Simulation summary

LiCuIn2Se4 [I-4] / r²SCAN+rVV10 / shear modulus 18 GPa / Young's modulus 49 GPa
HgGeTeO₆ [P312] / DFT-r2SCAN / shear modulus 38 GPa / Young's modulus 105 GPa
potassium ditungstate (K₂W₂O₇) [P2₁/c] / DFT-r2SCAN / shear modulus 32 GPa / Young's modulus 82 GPa
Ge(OH)Br [P1̄] / r²SCAN+rVV10 / shear modulus 10 GPa / Young's modulus 24 GPa
GdMoO5 [P21/c] / DFT-r2SCAN / shear modulus 29 GPa / Young's modulus 77 GPa
La2Pd6Zn [P-3m1] / DFT-r2SCAN / shear modulus 33 GPa / Young's modulus 91 GPa
Cu₂ZnSiTeSe₃ [Cm] / r²SCAN+rVV10 / shear modulus 30 GPa / Young's modulus 79 GPa
MgPtGa₄ [Cmcm] / r²SCAN+rVV10 / shear modulus 29 GPa / Young's modulus 80 GPa